Calculated properties

ωB97X-D3(BJ) predicts that gaseous SiS⁻ (doublet, anion of: silicon monosulfide) has an energy of zero-point vibrations of 0.040 eV and a harmonic vibrational frequency of 650 1/cm. ωB97X-D3(BJ) predicts that gaseous SnMe(NH2)3 (name: triamido(methyl)tin) has an energy of zero-point vibrations of 3.046 eV. ωB97X-D3(BJ) predicts that gaseous CHF2CF2CHF2 (name: 1,1,2,2,3,3-hexafluoropropane) has an energy of zero-point vibrations of 1.606 eV. ωB97X-D3(BJ) gives gaseous Ir(CO)2(NO)⁻ (doublet, anion of: dicarbonyl(nitrosyl)iridium) an energy of zero-point vibrations of 0.630 eV, a smallest harmonic wavenumber of 59 1/cm and a maximum harmonic wavenumber ν̃_max of 2043 1/cm. ωB97X-D3(BJ) gives gaseous SiMe2(NMe2)⁻ (singlet, anion of: (dimethylamido)dimethylsilicon) an energy of zero-point vibrations of 4.189 eV. ωB97X-D3(BJ) gives gaseous RhH(chd)⁺ (doublet, rearranged, cation of: (1,3-cyclohexadiene)hydridorhodium) an energy of zero-point vibrations of 3.730 eV. ωB97X-D3(BJ) gives gaseous RuI2(CO)2 (name: dicarbonyldiiodoruthenium) an energy of zero-point vibrations of 0.515 eV, a smallest harmonic wavenumber of 49 1/cm and a maximum harmonic wavenumber ν̃_max of 2196 1/cm. ωB97X-D3(BJ) predicts that gaseous GeMe3(OPh)⁻ (doublet, anion of: trimethyl(phenoxy)germane) (remark: the ion is at best metastable) has an energy of zero-point vibrations of 5.482 eV. ωB97X-D3(BJ) predicts that gaseous CaCl2⁺ (doublet, cation of: calcium dichloride) has an energy of zero-point vibrations of 0.055 eV. ωB97X-D3(BJ) gives gaseous CoCl(CO)⁺ (quartet, cation of: carbonylchlorocobalt) an energy of zero-point vibrations of 0.231 eV. ωB97X-D3(BJ) gives gaseous MgH⁻ (singlet, anion of: magnesium monohydride) an energy of zero-point vibrations of 0.067 eV and a harmonic vibrational frequency of 1077 1/cm. ωB97X-D3(BJ) predicts that gaseous CoCl2(py) (name: dichloro(pyridine)cobalt) has an energy of zero-point vibrations of 2.566 eV.